DFT results

## (110)-oriented Co3NiB2 surface (No. 42), 5.4 Å slab
PBE results
D(E) averaged from about 0.2 eV below to about 0.2 eV above E_F: 1.084 states/eV per atom
spin polarisation near the Fermi level: -57.17 %
highest spin magnetic moment among all atomic sites: 1.649 Bohr magnetons

## (001)-oriented AuBe surface (No. 198), 9.3 Å slab
RPBE results
D(E) averaged from about 0.2 eV below to about 0.2 eV above E_F: 0.252 states/eV per atom

## (010)-oriented Ta3CN2 surface (No. 44), 13.5 Å slab
PBEsol results
D(E) averaged from about 0.2 eV below to about 0.2 eV above E_F: 0.369 states/eV per atom

## CdI2-type iron(II) bromide (No. 164), ultrathin sheet, thickness of 3 layers
rev-vdW-DF2 results
D(E) averaged from about 0.2 eV below to about 0.2 eV above E_F: 0.938 states/eV per atom
spin polarisation near the Fermi level: -100 %
highest spin magnetic moment among all atomic sites: 3.452 Bohr magnetons

## PtIn2, (111)-cut slab, ~15 Å thick
LDA results
D(E) averaged from about 0.2 eV below to about 0.2 eV above E_F: 0.404 states/eV per atom

## silver metagermanate (Ag2GeO3) (No. 59), (100) facet, 9.1 Å slab
PBE results
remark: doubtful
D(E) averaged from about 0.2 eV below to about 0.2 eV above E_F: 0.085 states/eV per atom

## TiS (P-6m2), (11-20) surface, 9.7 Å film
PBEsol results
D(E) averaged from about 0.2 eV below to about 0.2 eV above E_F: 0.896 states/eV per atom

## Ru2CoNi (Pmmm), (110) surface, 6.3 Å film
r2SCAN+rVV10 results
D(E) averaged from about 0.2 eV below to about 0.2 eV above E_F: 1.024 states/eV per atom
spin polarisation near the Fermi level: 11.99 %
highest spin magnetic moment among all atomic sites: 1.750 Bohr magnetons

## MnP-type MoAs (Pnma), (100) surface, 9.1 Å film
r2SCAN results
D(E) averaged from about 0.2 eV below to about 0.2 eV above E_F: 0.742 states/eV per atom

## (100)-oriented CrB-type scandium monosilicide surface, 7.9 Å slab
PBE results
D(E) averaged from about 0.2 eV below to about 0.2 eV above E_F: 0.946 states/eV per atom

## (110)-oriented bcc chromium surface, 4.0 Å slab
PBE results
remark: doubtful
D(E) averaged from about 0.2 eV below to about 0.2 eV above E_F: 1.292 states/eV per atom

## RuGeO4 (Cmmm), (010) surface, 9.5 Å film
r2SCAN results
D(E) averaged from about 0.2 eV below to about 0.2 eV above E_F: 0.544 states/eV per atom

## (010)-oriented TiPtCuAl3 surface (No. 38), 3.7 Å slab
PBEsol results
D(E) averaged from about 0.2 eV below to about 0.2 eV above E_F: 0.736 states/eV per atom

## (11-20)-oriented HfMoN2 surface (No. 187), 4.5 Å slab
PBEsol results
D(E) averaged from about 0.2 eV below to about 0.2 eV above E_F: 0.588 states/eV per atom

## titanium monosilicide (TiSi) (No. 65)
r2SCAN+rVV10 results
D(E) averaged from about 0.2 eV below to about 0.2 eV above E_F: 0.520 states/eV per atom
mean magnitude of the group velocity on the Fermi surface: 4.660 10⁵ m/s

## IrMn (P4/mmm), (110) surface, 3.7 Å film
PBE results
D(E) averaged from about 0.2 eV below to about 0.2 eV above E_F: 1.453 states/eV per atom
spin polarisation near the Fermi level: 34.27 %
highest spin magnetic moment among all atomic sites: 3.537 Bohr magnetons

## (110)-oriented PtHgSn surface (No. 216), 11.3 Å slab
PBEsol results
D(E) averaged from about 0.2 eV below to about 0.2 eV above E_F: 0.507 states/eV per atom

## (100)-oriented TiMn2Sn surface (No. 40), 6.6 Å slab
PBEsol results
D(E) averaged from about 0.2 eV below to about 0.2 eV above E_F: 1.085 states/eV per atom
spin polarisation near the Fermi level: -11.60 %
highest spin magnetic moment among all atomic sites: 2.477 Bohr magnetons

## NbSe2 (P63/mmc), sheet, 3 layers
r2SCAN results
D(E) averaged from about 0.2 eV below to about 0.2 eV above E_F: 0.619 states/eV per atom

## CrAs, (010) film, about 7 Å thick
PBE results
D(E) averaged from about 0.2 eV below to about 0.2 eV above E_F: 0.703 states/eV per atom
spin polarisation near the Fermi level: 45.57 %
highest spin magnetic moment among all atomic sites: 2.799 Bohr magnetons

## (10-11)-oriented rhombohedral bismuth surface (No. 166), 18.9 Å slab
BLYP results
D(E) averaged from about 0.2 eV below to about 0.2 eV above E_F: 0.263 states/eV per atom

## Co3Al4 (C2/m), (001) surface, 9.0 Å film
PBEsol results
D(E) averaged from about 0.2 eV below to about 0.2 eV above E_F: 1.047 states/eV per atom

## palladium (Pd), (001) facet, 11.7 Å slab
r2SCAN results
D(E) averaged from about 0.2 eV below to about 0.2 eV above E_F: 2.014 states/eV per atom

## (11-20)-oriented Ti4InC2Sb surface (No. 187), 4.8 Å slab
LDA results
D(E) averaged from about 0.2 eV below to about 0.2 eV above E_F: 0.713 states/eV per atom